InGa3Sb4 [R3m], neutral Sb vacancy (site 8 of 8), 48-atom cell by GGA-PBEsol -> mean outward displacement of first-shell atoms from the defect site -0.666 Å, maximum displacement of a host atom from its unrelaxed position 1.288 Å